Computed values

Calculations on the first intermediate formed when NH2O⁻ cleaves the Si-Si bond of SiH(SiH3)F-SiH3 (a cluster model of silicon) in aqueous solution (3 further explicit waters, etchant at 1 mol/L, associative path; at this point: adduct) with B3LYP-D4/C-PCM yield a distance between the central Si and the leaving Si of 2.359 Å, a new Si–O bond length of 1.858 Å and an entering group–reaction centre–leaving group bond angle of 89 deg.
With B3LYP-D4/C-PCM, we obtain for the intermediate in the aqueous oxidation of the Si-Si bond of SiF3-Si(SiH3)2GeH3 (a cluster model of SiGe) by peracetic acid (3 further explicit waters, etchant at 1 mol/L, multistep oxidation; at this point: adduct) a distance between the central Si and the leaving Si of 2.362 Å, a new Si–O bond length of 1.777 Å and an entering group–reaction centre–leaving group bond angle of 84 deg.
Calculations on the first transition state in the aqueous cleavage of the Si-Si bond of SiF3-SiH(SiH3)2 (a cluster model of silicon) by water (3 further explicit waters, in pure water, associative path; at this point: Si-O forms) with B3LYP-D4/C-PCM yield a distance between the central Si and the leaving Si of 2.329 Å, a magnitude of the imaginary frequency ν‡ of 133 1/cm, an interatomic distance r(Si-O) for the developing bond of 2.259 Å and a bond angle between the attacking and departing groups of 87 deg.
With B3LYP-D4/C-PCM, we obtain for the transition state in the aqueous oxidation of the Si-Si bond of Si(BH3⁻)(SiH3)(OH)-SiH3 (a cluster model of silicon with boron) by peracetic acid (3 further explicit waters, etchant at 1 mol/L, one-step oxidation; at this point: 2 Si-O bonds form, Si-Si breaks, O-O breaks and 2 H transfers) a distance between the central Si and the leaving Si of 2.388 Å, a magnitude of the imaginary frequency ν‡ of 478 1/cm, an interatomic distance r(Si-O) for the developing bond of 2.800 Å and a bond angle between the attacking and departing groups of 40 deg.
With B3LYP-D4/C-PCM, we obtain for the initial transition state for cleaving the Si-Si bond of Si(SiH3)(OH)2-SiH3 (cluster model of Si) with aqueous HF (2 further explicit waters, etchant at 1 mol/L, associative path; at this point: Si-F forms and 2 H transfers) a distance between the central Si and the leaving Si of 2.349 Å, a magnitude of the imaginary frequency ν‡ of 501 1/cm, an interatomic distance r(Si-F) for the developing bond of 1.939 Å and a bond angle between the attacking and departing groups of 82 deg.
Calculations on the second transition state in the aqueous oxidation of the Si-Si bond of Si(OH)3-SiH(SiH3)2 (a cluster model of silicon) by peracetic acid (3 further explicit waters, etchant at 1 mol/L, multistep oxidation; at this point: H transfer) with B3LYP-D4/C-PCM yield a distance between the central Si and the leaving Si of 2.365 Å and a magnitude of the imaginary frequency ν‡ of 583 1/cm.
Calculations on the intermediate in the aqueous oxidation of the Si-Si bond of SiF-Si at a corner of a ten-atom cage cut from silicon and capped with H, as on a (111) face (a cluster model of silicon) by peracetic acid with HF (3 further explicit waters, etchant at 1 mol/L, its parts already together, multistep oxidation; at this point: adduct) with B3LYP-D4/C-PCM yield a distance between the central Si and the leaving Si of 2.354 Å, a new Si–O bond length of 1.995 Å and an entering group–reaction centre–leaving group bond angle of 91 deg.
Calculations on the first intermediate in the aqueous cleavage of the Si-Si bond of Si(OH)F-Si on an edge of a ten-atom cage cut from silicon and capped with H, as on a (100) face (a cluster model of silicon) by water (helped by NH3) (3 further explicit waters, etchant at 1 mol/L, associative path; at this point: adduct) with B3LYP-D4/C-PCM yield a distance between the central Si and the leaving Si of 2.369 Å.
With B3LYP-D4/C-PCM, we obtain for Si(SiH3)(OH)2-SiH3 (Si cluster model), second transition state of Si-Si bond cleavage by F⁻ in aqueous solution (6 further explicit waters, etchant at 1 mol/L, associative path; at this point: Si-Si breaks) a distance between the central Si and the leaving Si of 3.190 Å and a magnitude of the imaginary frequency ν‡ of 47 1/cm.
With B3LYP-D4/C-PCM, we obtain for the first transition state in the aqueous cleavage of the Si-Si bond of SiF3-SiH2SiH3 (a cluster model of silicon) by water (3 further explicit waters, in pure water, associative path; at this point: Si-O forms and H transfer) a distance between the central Si and the leaving Si of 2.346 Å, a magnitude of the imaginary frequency ν‡ of 194 1/cm, an interatomic distance r(Si-O) for the developing bond of 2.283 Å and a bond angle between the attacking and departing groups of 177 deg.
With B3LYP-D4/C-PCM, we obtain for the Si(OH)3-Si(SiH3)3 cluster (model of silicon) at the intermediate of aqueous oxidation of its Si-Si bond by H2O2 (3 further explicit waters, etchant at 1 mol/L, multistep oxidation; at this point: adduct) a distance between the central Si and the leaving Si of 2.355 Å.
With B3LYP-D4/C-PCM, we obtain for the intermediate in the aqueous cleavage of the Si-Si bond of SiHF-Si on an edge of a ten-atom cage cut from silicon and capped with H, as on a (100) face (a cluster model of silicon) by acid hydrolysis with H3O⁺ (3 further explicit waters, etchant at 1 mol/L, associative path; at this point: adduct) a distance between the central Si and the leaving Si of 2.476 Å, a new Si–O bond length of 1.745 Å and an entering group–reaction centre–leaving group bond angle of 92 deg.
With B3LYP-D4/C-PCM, we obtain for INT2 for cleavage of the Si-Si bond of the silicon model cluster SiF3-SiH(SiH3)2 by OH⁻ in aqueous solution (3 further explicit waters, etchant at 1 mol/L, associative path; at this point: with the bond broken and a new group on the center) a distance between the central Si and the leaving Si of 4.463 Å, a new Si–O bond length of 1.577 Å and an entering group–reaction centre–leaving group bond angle of 74 deg.
Calculations on the transition state in the aqueous cleavage of the Si-Si bond of SiH2(OH)-SiH3 (a cluster model of silicon) by water (helped by H3PO4) (3 further explicit waters, etchant at 1 mol/L, direct path with no adduct; at this point: Si-O forms, Si-Si breaks and 3 H transfers) with B3LYP-D4/C-PCM yield a distance between the central Si and the leaving Si of 3.091 Å, a magnitude of the imaginary frequency ν‡ of 114 1/cm, an interatomic distance r(Si-O) for the developing bond of 1.695 Å and a bond angle between the attacking and departing groups of 178 deg.
With B3LYP-D4/C-PCM, we obtain for the second transition state in the aqueous oxidation of the Si-Si bond of SiH(OH)-Si on an edge of a ten-atom cage cut from silicon and capped with H, as on a (100) face (a cluster model of silicon) by H2O2 with F⁻ (3 further explicit waters, etchant at 1 mol/L, its parts already together, multistep oxidation; at this point: Si-O forms, Si-Si breaks, O-O breaks and 2 H transfers) a distance between the central Si and the leaving Si of 2.506 Å and a magnitude of the imaginary frequency ν‡ of 362 1/cm.
With B3LYP-D4/C-PCM, we obtain for the second transition state in the aqueous cleavage of the Si-Si bond of SiH(OH)2-SiH3 (a cluster model of silicon) by HF2⁻ with NH4⁺ (3 further explicit waters, etchant at 1 mol/L, its parts already together, associative path; at this point: Si-Si breaks) a distance between the central Si and the leaving Si of 3.174 Å and a magnitude of the imaginary frequency ν‡ of 116 1/cm.
Calculations on the second transition state for H2O cleaving the Si-Si bond of the Si model cluster SiF3-Si(OH)3 in water (3 further explicit waters, in pure water, associative path; at this point: Si-Si breaks and H transfer) with B3LYP-D4/C-PCM yield a distance between the central Si and the leaving Si of 3.272 Å and a magnitude of the imaginary frequency ν‡ of 127 1/cm.
Calculations on the fifth transition state in the aqueous oxidation of the Si-Si bond of SiF3-SiF3 (a cluster model of silicon) by H2O2 (3 further explicit waters, etchant at 1 mol/L, multistep oxidation; at this point: H transfer) with B3LYP-D4/C-PCM yield a distance between the central Si and the leaving Si of 2.365 Å and a magnitude of the imaginary frequency ν‡ of 222 1/cm.
With B3LYP-D4/C-PCM, we obtain for the third transition state in the aqueous cleavage of the Si-Si bond of SiF3-Si(SiH3)(GeH3)2 (a cluster model of SiGe) by HF (3 further explicit waters, etchant at 1 mol/L, associative path; at this point: Si-O forms and H transfer) a distance between the central Si and the leaving Si of 4.201 Å, a magnitude of the imaginary frequency ν‡ of 262 1/cm, an interatomic distance r(Si-O) for the developing bond of 2.611 Å and a bond angle between the attacking and departing groups of 84 deg.
With B3LYP-D4/C-PCM, we obtain for the transition state in the aqueous oxidation of the Si-Si bond of SiH(OH)2-SiH3 (a cluster model of silicon) by H2SO5 (3 further explicit waters, etchant at 1 mol/L, its parts already together, one-step oxidation; at this point: 2 Si-O bonds form, Si-Si breaks, O-O breaks and 3 H transfers) a distance between the central Si and the leaving Si of 2.360 Å, a magnitude of the imaginary frequency ν‡ of 486 1/cm, an interatomic distance r(Si-O) for the developing bond of 2.068 Å and a bond angle between the attacking and departing groups of 82 deg.
Calculations on the first transition state in the aqueous cleavage of the Si-Si bond of Si(SiH3)2F-SiH3 (a cluster model of silicon) by F⁻ with NH4⁺ (3 further explicit waters, etchant at 1 mol/L, its parts already together, associative path; at this point: Si-F forms) with B3LYP-D4/C-PCM yield a distance between the central Si and the leaving Si of 2.357 Å, a magnitude of the imaginary frequency ν‡ of 57 1/cm, an interatomic distance r(Si-F) for the developing bond of 3.274 Å and a bond angle between the attacking and departing groups of 79 deg.